First-principles data

Ni7Si3 (space group No. 12); r²SCAN; interband ε2 (3 eV) 9.9; interband ε2 (5 eV) 7.9
In4AuRhY2 (space group No. 38); r²SCAN; interband ε2 (0.5 eV) 44; interband ε2 (0.75 eV) 31; interband ε2 (1 eV) 30; interband ε2 (1.25 eV) 24; interband ε2 (1.5 eV) 24; interband ε2 (2 eV) 20
Cu3Ca4Ge (space group No. 25); r²SCAN; interband ε2 (3 eV) 7.4; interband ε2 (5 eV) 4.1
GaMg2 (space group No. 63); r²SCAN; interband ε2 (3 eV) 7.3; interband ε2 (5 eV) 1.3
Sn2RuLa (space group No. 63); r²SCAN; interband ε2 (3 eV) 15; interband ε2 (5 eV) 11
GaPtMgCa (space group No. 36); r²SCAN; interband ε2 (3 eV) 11; interband ε2 (5 eV) 4.1
NiPo2 (space group No. 164); r2SCAN+rVV10; interband ε2 (0.5 eV) 62; interband ε2 (0.75 eV) 45; interband ε2 (1 eV) 34; interband ε2 (1.25 eV) 32; interband ε2 (1.5 eV) 32; interband ε2 (2 eV) 19
Zr2Au2In (space group P4/mbm); r²SCAN; interband ε2 (0.5 eV) 39; interband ε2 (0.75 eV) 36; interband ε2 (1 eV) 42; interband ε2 (1.25 eV) 32; interband ε2 (1.5 eV) 24; interband ε2 (2 eV) 22
epsilon-Cu3Sn (space group Pmmn); r²SCAN; interband ε2 (3 eV) 15; interband ε2 (5 eV) 7.0
Mg3Ag6In2 (space group C2/m); r²SCAN; interband ε2 (3 eV) 8.6; interband ε2 (5 eV) 2.3
V3Ru3Pt2 (space group Pmmm); r²SCAN; interband ε2 (3 eV) 30; interband ε2 (5 eV) 7.9
PtInGe (space group P4/nmm); r²SCAN; interband ε2 (0.5 eV) 70; interband ε2 (0.75 eV) 58; interband ε2 (1 eV) 49; interband ε2 (1.25 eV) 37; interband ε2 (1.5 eV) 22; interband ε2 (2 eV) 13
MgSc3S4 (space group I4/mmm); r²SCAN; interband ε2 (3 eV) 0.45; interband ε2 (5 eV) 5.6
Au2Al2Bi (space group I4/mmm); r²SCAN; interband ε2 (0.5 eV) 60; interband ε2 (0.75 eV) 73; interband ε2 (1 eV) 63; interband ε2 (1.25 eV) 43; interband ε2 (1.5 eV) 32; interband ε2 (2 eV) 20
Mo4Rh5Zn (space group P4/mmm); r²SCAN; interband ε2 (3 eV) 26; interband ε2 (5 eV) 9.6
La3CuIn3Ge2 (space group P-62m); r²SCAN; interband ε2 (0.5 eV) 24; interband ε2 (0.75 eV) 33; interband ε2 (1 eV) 47; interband ε2 (1.25 eV) 36; interband ε2 (1.5 eV) 25; interband ε2 (2 eV) 27